1. supported Mo_5 cluster on bare β-phase Si3N4(0001), lowest-energy isomer identified, without surface reaction: GGA-PBEsol (remark: the same calculation in r2SCAN+rVV10 missed its lab check; an atom lies within the surface; includes a change of depth between the clusters; the surface is metastable, as it has a lower form) splitting energy into 3-atom + 2-atom adsorbed clusters -1.79 eV